Calculated properties

Calculations on a two-dimensional crystal of trigonal YSiTe₃ (space group P3̄1m) (3-layer) with r²SCAN+rVV10 yield a CBM depth below vacuum of 4.74 eV. With rVV10, we obtain for a two-dimensional crystal of monoclinic Bi₂Sb₂S₃Te₃ (space group Pm) (2-layer) a CBM depth below vacuum of 4.94 eV. Calculations on monoclinic ordered In₀.₅Al₀.₅S(110) (space group C2/m) (5.1 Å slab) with DFT (r2SCAN) yield a CBM depth below vacuum of 2.66 eV. With rev-vdW-DF2, we obtain for orthorhombic SnSeTe(010) (space group Pnma) (6.0 Å slab) a CBM depth below vacuum of 4.76 eV. With HSE12, we obtain for a sheet of ZrSnTe4 (space group Cmc21) (1 layer) a CBM depth below vacuum of 3.71 eV. With HSEsol, we obtain for the (100) surface of Ba2Ca2SbBiS (space group I4mm) (10.4 Å film) a CBM depth below vacuum of 1.82 eV. Calculations on a sheet of HfZrS4 (space group C2/c) (1 layer) with r²SCAN+D3(BJ) yield a CBM depth below vacuum of 5.18 eV. Calculations on cubic Ba₂AuSb(110) (space group Fm3̄m) (5.7 Å slab) with PBEsol+D3 yield a CBM depth below vacuum of 2.61 eV. With hybrid DFT (HSE06), we obtain for monoclinic KGeF₂Cl(010) (space group P2₁/m) (5.9 Å slab) a CBM depth below vacuum of 1.62 eV. Calculations on a (0001) thin film of Gd₂O₃ (thickness ≈ 12 Å) with DFT (PBEsol) yield a CBM depth below vacuum of 2.86 eV. Calculations on a sheet of ZrSnSe4 (space group Cmc21) (3 layers) with rVV10 yield a CBM depth below vacuum of 4.49 eV. Calculations on the (110) surface of Ba4SbBr5 (space group C2/m) (14.2 Å film) with DFT-LDA yield a CBM depth below vacuum of 2.90 eV. Calculations on the (001) surface of MgRuO4 (space group P21/c) (5.0 Å film) with DFT (r2SCAN) yield a CBM depth below vacuum of 5.30 eV. Calculations on tetragonal Cs₂TeCl₄Br₂(100) (space group I4/mmm) (3.8 Å slab) with HISS yield a CBM depth below vacuum of 3.21 eV. With DFT (r2SCAN), we obtain for a two-dimensional crystal of monoclinic VOF₃ (space group P2₁/c) (1 monolayer) a CBM depth below vacuum of 6.37 eV. Calculations on monoclinic Cd₃ZnS₃Se(010) (space group Cm) (10.2 Å slab) with optB88-vdW yield a CBM depth below vacuum of 4.45 eV. Calculations on monoclinic ordered Cd₀.₂₅Zn₀.₇₅Te(010) (space group Cm) (8.7 Å slab) with DFT (r2SCAN) yield a CBM depth below vacuum of 3.31 eV. Calculations on tetragonal Cs₂TlVSe₄(001) (space group I4̄2m) (11.5 Å slab) with optPBE-vdW yield a CBM depth below vacuum of 4.12 eV. With DFT (r2SCAN), we obtain for orthorhombic Ca₄AuAgN₂(010) (space group Amm2) (7.0 Å slab) a CBM depth below vacuum of 3.09 eV. Calculations on tetragonal SrHN(110) (space group I4mm) (7.9 Å slab) with DFT (PBEsol) yield a CBM depth below vacuum of 1.35 eV. With HSEsol, we obtain for a (010) thin film of Ag₂PdF₄ (≈9-Å-thick layer with the outermost F substituted by Cl, indices in the ordered crystal's lattice basis) a CBM depth below vacuum of 4.13 eV. With r²SCAN+SOC, we obtain for tetragonal BaBiS₂F(100) (space group P4/nmm) (8.4 Å slab) a CBM depth below vacuum of 4.06 eV. With MS1, we obtain for the (110) surface of Sn5SSe4 (space group I4/mmm) (11.8 Å film) a CBM depth below vacuum of 3.44 eV. With DFT (PBEsol), we obtain for cubic KHgTlTe(110) (space group F4̄3m) (8.5 Å slab) (remark: doubtful: the cells may differ in a second way, such as a distortion that only some of them made, so their differences needn't come from the stated change) a CBM depth below vacuum of 3.07 eV.